With r²SCAN, we obtain for lithium arsenate (P-43n) an electron band mass of 0.59 mₑ.
Calculations on MgSnO2 (I4mm) with rev-vdW-DF2 yield an electron band mass of 0.33 mₑ.
With r2SCAN+D3(BJ), we obtain for CBr4 (Fdd2) an electron band mass of 1.42 mₑ.
With r²SCAN, we obtain for silicon ditelluride (P21/c) an electron band mass of 0.77 mₑ.
Calculations on Al7PAs2Sb4 (R3m) (pressurized to 2 GPa) with HSE yield an electron band mass of 0.19 mₑ.
With HSE, we obtain for zinc gallium selenide (Fd-3m) an electron band mass of 0.08 mₑ.
With r²SCAN, we obtain for Hf4ZrS6Se4 (P3m1) (at 0.5 GPa) an electron band mass of 0.61 mₑ.
Calculations on InAlO3 (R3c) with r²SCAN yield an electron band mass of 0.31 mₑ.
Calculations on scheelite ErAsO4 with HSE (remark: doubtful) yield an electron band mass of 0.92 mₑ.
With r2SCAN+D4, we obtain for C9H5N (P-1) (pressurized to 2 GPa) (remark: doubtful) an electron band mass of 2.73 mₑ.
With rVV10, we obtain for C5H10CdN4O4S2 (P212121) (remark: doubtful: the cell isn't fully relaxed) an electron band mass of 3.24 mₑ.
Calculations on C2Cl4 (P21/c) (pressurized to 2 GPa) with rev-vdW-DF2 (remark: doubtful: two programs disagree under rev-vdW-DF2) yield an electron band mass of 2.16 mₑ.
With r²SCAN, we obtain for Ni2SiO4 (Fd-3m) (+1% biaxial strain in the (001) plane) (remark: doubtful) an electron band mass of 1.32 mₑ.
Calculations on K4WO5 (I4) ((110) biaxial strain, ε = -1%) with LDA yield an electron band mass of 0.67 mₑ.
Calculations on CaBSbO5 (P3121) with mTASK yield an electron band mass of 0.68 mₑ.
With r²SCAN, we obtain for Al6N5P (R3) an electron band mass of 0.29 mₑ.